Calculated properties

formula & system & theory & remark & ΔE$_B$(Ir 4f7/2) relative to the substrate line [eV] \\
\hline
bare IrO2(110) & surface Ir atom (bonded to 6 O; 1.2 Å below the surface's top heavy atom; one of 6 alike) & RPBE ΔSCF on r2SCAN+rVV10 geometries & its lab check passed, but had no case like this; the thin slab distorts & -0.15 \\